DFT results

crystal & space group & case & functional & remark & result \\
\hline
Ag4ZnIn2 (100) & C2/m & 11.9 Å film & DFT (LDA) & doubtful & density of states within about 0.2 eV of the Fermi energy 0.427 states/eV per atom \\
AgCu4Al3 & Pmma & B_{i}^0 center, 32-atom cell & hybrid DFT (HSE06) & - & density of states within about 0.4 eV of the Fermi energy 0.172 states/eV per atom \\
1T-NbS2 & - & Sb_{Nb} center, 1 in 9 & DFT (r2SCAN) & - & density of states within about 0.4 eV of the Fermi energy 0.439 states/eV per atom \\
MgLaCuP2 (11-20) & P3m1 & 4.1 Å film & DFT (PBEsol) & - & E_surf 0.9 J/m^2 \\
β-PtO2 & Pnnm & (001) surface, 7.9 Å film & DFT (PBEsol) & - & E_surf 2.5 J/m^2 \\
TiIrCoSi & F-43m & (110) surface, 6.3 Å film & DFT (PBEsol) & not the ground state & E_surf 1.8 J/m^2 \\
Ag2Sn3Se8 (110) & C2/m & 13.0 Å film & DFT (PBEsol) & - & conduction band minimum below the vacuum level 4.7 eV \\
CaAu2 & Imma & O_{i}^0 center, 24-atom cell, Ca-rich & DFT (PBEsol) & - & formation energy E_f -2.4 eV \\
ZrS2I2 & C2/m & - & HSE06+D3(BJ) & - & theoretical max. energy gap near EF 2.199 eV; theoretical energy gap between occupied and unoccupied states 2.199 eV \\
TiTaMo2 & P4mm & - & DFT (PBEsol) & - & volume per atom 16 Å³ per atom \\
La2Pd6Al & R-3m & (0001) surface, 11.6 Å film & DFT (LDA) & - & theoretical band gap 0.0 eV \\
Cu2Bi2O2SSe & P4mm & - & rVV10 & - & volume per atom 18 Å³ per atom \\